| crystal | case | theory | remark | shift of the onset of the O K-edge absorption (relative to the same atom without the defect) [eV] | shift of the centroid of the O K-edge absorption (relative to the same atom without the defect) [eV] |
|---|---|---|---|---|---|
| amorphous In-Zn-O with In:Zn = 2:1 | O atom (neighbours Zn at 2.05 Å (which has 4 O), In at 2.05 Å (5 O), Zn at 2.07 Å (4 O), In at 2.28 Å (5 O); 2.5 Å from the defect) at an O vacancy (charge +2; the missing O was bonded to 1 In and 3 Zn; nearest metals Zn at 2.0 Å, Zn at 2.0 Å, Zn at 2.3 Å, In at 2.7 Å and In at 3.3 Å) | r2SCAN with half a core hole | such values missed their lab check; a learned potential made the glass | -0.44 | -0.12 |
| amorphous 1:3:2 indium-gallium-zinc oxide | O atom (neighbours Zn at 1.87 Å (which has 4 O), Zn at 1.97 Å (4 O), In at 2.03 Å (5 O); 3.18 Å from the defect) at an O vacancy (charge +2; the missing O was bonded to 2 In and 2 Zn; nearest metals In at 2.0 Å, In at 2.2 Å, Zn at 2.7 Å, Zn at 3.2 Å and Zn at 3.7 Å) | r2SCAN with half a core hole | such values missed their lab check; a learned potential made the glass | -0.11 | 0.39 |
| amorphous Ga-Zn-O with Ga:Zn = 5:1 | O atom (neighbours Ga at 1.85 Å (which has 4 O), Ga at 1.87 Å (4 O), Ga at 2.03 Å (4 O); 2.97 Å from the defect) at an O vacancy (charge +2; the missing O was bonded to 3 Ga and 1 Zn; nearest metals Ga at 1.9 Å, Zn at 2.4 Å, Ga at 2.4 Å, Ga at 2.5 Å and Ga at 3.2 Å) | r2SCAN with half a core hole | such values missed their lab check; a learned potential made the glass | 0.32 | 0.62 |
| amorphous Ga2O3 (a-Ga2O3) | O atom (neighbours Ga at 1.82 Å (which has 4 O), Ga at 1.84 Å (5 O), Ga at 2.34 Å (4 O); 2.8 Å from the defect) at an O vacancy (charge 0; the missing O was bonded to 3 Ga; nearest metals Ga at 1.7 Å, Ga at 1.7 Å, Ga at 2.1 Å, Ga at 3.1 Å and Ga at 3.2 Å) | r2SCAN with half a core hole | such values missed their lab check; a learned potential made the glass | -0.78 | -0.60 |
| amorphous In-Ga oxide (In:Ga = 2:1) | O atom (neighbours Ga at 1.81 Å (which has 4 O), Ga at 1.90 Å (4 O), In at 2.13 Å (6 O); 3.4 Å from the defect) at an O vacancy (charge 0; the missing O was bonded to 1 In and 2 Ga; nearest metals In at 1.5 Å, Ga at 1.9 Å, In at 3.2 Å, Ga at 3.2 Å and Ga at 3.4 Å) | r2SCAN with half a core hole | such values missed their lab check; a learned potential made the glass; includes a lasting rearrangement of the glass | 0.50 | -0.06 |
| amorphous In-Zn oxide (In:Zn = 1:2) | O atom (neighbours Zn at 1.89 Å (which has 3 O), Zn at 1.96 Å (4 O), Zn at 2.00 Å (4 O), Zn at 2.05 Å (4 O); 3.11 Å from the defect) at an O vacancy (charge 0; the missing O was bonded to 2 In and 2 Zn; nearest metals In at 1.5 Å, Zn at 1.9 Å, Zn at 2.4 Å, In at 2.5 Å and Zn at 2.9 Å) | r2SCAN with a full core hole | such values missed their lab check; a learned potential made the glass; includes a lasting rearrangement of the glass | -0.33 | 0.01 |
| amorphous Ga-Zn oxide (Ga:Zn = 2:1) | O atom (neighbours Ga at 1.89 Å (which has 4 O), Ga at 1.92 Å (4 O), Ga at 1.94 Å (4 O); 2.19 Å from the defect) at an O vacancy (charge +2; the missing O was bonded to 3 Ga; nearest metals Ga at 1.7 Å, Ga at 1.9 Å, Ga at 2.5 Å, Ga at 3.3 Å and Zn at 3.3 Å) | LAK with a full core hole on r2SCAN geometries | such values missed their lab check; a learned potential made the glass; includes a lasting rearrangement of the glass | 0.44 | -0.31 |
| amorphous InGaZnO4 quenched at 270 K/ps | O atom (neighbours Zn at 1.90 Å (which has 4 O), Zn at 1.95 Å (4 O), In at 2.09 Å (5 O), Zn at 2.09 Å (5 O); 3.29 Å from the defect) at an O vacancy (charge 0; the missing O was bonded to 1 In, 1 Ga and 1 Zn; nearest metals Ga at 1.6 Å, In at 2.4 Å, Zn at 2.5 Å, Zn at 2.8 Å and In at 3.0 Å) | r2SCAN with a full core hole | such values missed their lab check; a learned potential made the glass; it may ionize in a larger cell | -0.43 | 0.10 |
| amorphous 2:1:1 indium-gallium-zinc oxide | O atom (neighbours Ga at 1.85 Å (which has 4 O), Zn at 1.91 Å (4 O), In at 2.23 Å (5 O), In at 2.24 Å (6 O); 3.13 Å from the defect) at an O vacancy (charge +2; the missing O was bonded to 1 In and 2 Ga; nearest metals Ga at 1.7 Å, Ga at 2.2 Å, In at 2.3 Å, Zn at 3.1 Å and In at 3.3 Å) | r2SCAN with a full core hole | such values missed their lab check; a learned potential made the glass; includes a lasting rearrangement of the glass | 0.41 | 0.04 |
| amorphous In-Ga-Zn oxide (In:Ga:Zn = 2:1:3) | O atom (neighbours In at 2.13 Å (which has 5 O), In at 2.16 Å (5 O), In at 2.23 Å (6 O), In at 2.27 Å (6 O); 2.84 Å from the defect) at an O vacancy (charge 0; the missing O was bonded to 1 In, 1 Ga and 1 Zn; nearest metals Ga at 1.7 Å, Zn at 1.7 Å, In at 2.2 Å, In at 3.0 Å and Zn at 3.3 Å) | r2SCAN with half a core hole | such values missed their lab check; a learned potential made the glass | -0.41 | -0.30 |
| amorphous 1:1:4 indium-gallium-zinc oxide | O atom (of a hydroxyl; neighbours Zn at 2.03 Å (which has 5 O), Zn at 2.06 Å (4 O), In at 2.33 Å (6 O); H at 0.997 Å; 1.0 Å from the defect) at interstitial H (charge +1; as a hydroxyl; nearest metals Zn at 2.4 Å, In at 2.5 Å, Zn at 2.5 Å, In at 2.6 Å and Zn at 2.7 Å) | LAK with a full core hole on r2SCAN geometries | such values missed their lab check; a learned potential made the glass; includes a lasting rearrangement of the glass | 1.96 | 0.77 |
| amorphous Ga-Zn-O with Ga:Zn = 1:2 | O atom (of a hydroxyl; neighbours Zn at 2.03 Å (which has 4 O), Zn at 2.12 Å (4 O), Zn at 2.13 Å (4 O); H at 0.972 Å; 0.97 Å from the defect) at interstitial H (charge +1; as a hydroxyl; nearest metals Zn at 2.5 Å, Zn at 2.5 Å, Zn at 2.5 Å, Zn at 2.9 Å and Ga at 2.9 Å) | LAK with a full core hole on r2SCAN geometries | such values missed their lab check; a learned potential made the glass | 1.94 | 0.84 |
| amorphous 2:3:1 indium-gallium-zinc oxide | O atom (neighbours Ga at 1.87 Å (which has 6 O), In at 2.08 Å (6 O), In at 2.12 Å (5 O); 3.84 Å from the defect) at an O vacancy (charge +2; the missing O was bonded to 2 In and 2 Zn; nearest metals In at 1.8 Å, Zn at 2.0 Å, Zn at 2.3 Å, In at 3.0 Å and Ga at 3.3 Å) | r2SCAN with half a core hole | such values missed their lab check; a learned potential made the glass | -0.07 | 0.14 |
| amorphous In-Ga-O with In:Ga = 1:2 | O atom (of a hydroxyl; neighbours Ga at 1.87 Å (which has 4 O), In at 2.17 Å (6 O); H at 1.016 Å; 1.02 Å from the defect) at interstitial H (charge +1; as a hydroxyl; nearest metals Ga at 2.3 Å, In at 2.5 Å, Ga at 2.7 Å, Ga at 2.8 Å and In at 3.1 Å) | LAK with a full core hole on r2SCAN geometries | such values missed their lab check; a learned potential made the glass | 1.84 | 1.05 |
| amorphous Ga-Zn-O with Ga:Zn = 1:1 | O atom (neighbours Ga at 1.89 Å (which has 4 O), Ga at 1.90 Å (4 O), Ga at 1.99 Å (4 O), Zn at 2.48 Å (4 O); 2.62 Å from the defect) at an O vacancy (charge +2; the missing O was bonded to 1 Ga and 3 Zn; nearest metals Ga at 2.2 Å, Zn at 2.7 Å, Zn at 2.8 Å, Zn at 2.8 Å and Zn at 3.1 Å) | r2SCAN with half a core hole | such values missed their lab check; a learned potential made the glass; includes a lasting rearrangement of the glass | 0.25 | -0.20 |
| amorphous In-Ga-O with In:Ga = 1:5 | O atom (neighbours Ga at 1.81 Å (which has 4 O), Ga at 1.84 Å (4 O), Ga at 2.04 Å (3 O); 2.94 Å from the defect) at an O vacancy (charge 0; the missing O was bonded to 4 Ga; nearest metals Ga at 1.5 Å, Ga at 2.0 Å, Ga at 2.3 Å, Ga at 2.4 Å and Ga at 3.3 Å) | LAK with a full core hole on r2SCAN geometries | such values missed their lab check; a learned potential made the glass | -0.97 | -0.34 |
| amorphous In-Ga-Zn oxide (In:Ga:Zn = 4:2:3) | O atom (neighbours Ga at 1.92 Å (which has 4 O), Zn at 1.94 Å (4 O), Ga at 1.98 Å (5 O), In at 2.63 Å (5 O); 3.35 Å from the defect) at an O vacancy (charge 0; the missing O was bonded to 2 In and 1 Ga; nearest metals Ga at 1.4 Å, In at 1.8 Å, In at 2.3 Å, Zn at 2.7 Å and Zn at 3.4 Å) | r2SCAN with a full core hole | such values missed their lab check; a learned potential made the glass | -0.10 | 0.20 |